Simulation summary

MgMn<sub>3</sub>Cl<sub>8</sub> (space group R-3m) by r2SCAN+U+rVV10 -> energy of formation -1.76 eV/atom